Computed values

transition-state theory on rev-vdW-DF2//r²SCAN+rVV10 gives MoO2Cl2 adsorbed on a full inhibitor layer of (dimethylamino)trimethylsilane (bound by SiMe3(NMe2) → SiC4H12N* + CH3*; 0.9 per nm²) on clean a-Al2O3 surface (1.11 nm² periodic slab, gas held at 10 Pa) (remark: not checked against measurements; one patch of a glass that a learned potential made; with estimated vibrations) a log10 of the equilibrium fractional coverage by the intact molecule, ignoring reactions (400 °C) of -3.9.
transition-state theory on optB88-vdW//r²SCAN+rVV10 gives MoOCl4 adsorbed on a full inhibitor layer of trimethoxy(propyl)silane (bound by Si(nPr)(OMe)3 + H* → SiC5H13O2* + CH4O; 2.8 per nm²), less one molecule per cell, on amorphous SiO2 surface with an OH density of 4.1 nm⁻² (1.45 nm² periodic slab, gas held at 10 Pa) (remark: not checked against measurements; one patch of a glass that a learned potential made; the slab has a lower form; with estimated vibrations) a log10 of the equilibrium fractional coverage by the intact molecule, ignoring reactions (400 °C) of -4.4.
transition-state theory on rev-vdW-DF2//r²SCAN+rVV10 gives tetrakis(ethylmethylamido)hafnium adsorbed on Ru(0001), with a quarter layer of O in hcp hollows (2×2) (1.01 nm² cell, gas at 10 Pa) (remark: not checked against measurements; crowded by its periodic images) a log10 of the equilibrium fractional coverage by the intact molecule, ignoring reactions (250 °C) of 0.0.
transition-state theory on optB88-vdW//r²SCAN+rVV10 gives tetrakis(ethylmethylamido)hafnium adsorbed on 0.50 ML O/W(110) in the (2×1) phase (3-fold hollow sites) (1.13 nm² periodic slab, gas held at 10 Pa) (remark: not checked against measurements; crowded by its periodic images) a log10 of the equilibrium fractional coverage by the intact molecule, ignoring reactions (250 °C) of 0.0.